Compound & System & Functional & Remark & Average Born effective charge of Hf along the a axis [e] & Mean Hf BEC along b [e] & Average dynamical effective charge of hafnium in the c direction [e] & Average Born effective charge of O along the a axis [e] & Mean O BEC along b [e] & Average dynamical effective charge of oxygen in the c direction [e] \\
\hline
(110)-oriented SrTiO$_3$/SrHfO$_3$ perovskite superlattice & 2/2 superlattice, fully relaxed, space group Pc, pseudocubic axes with a ≤ b & PBEsol on r2SCAN+rVV10 geometries & not checked against measurements & 6.26 & 6.26 & 5.77 & -2.93 & -2.93 & -2.74 \\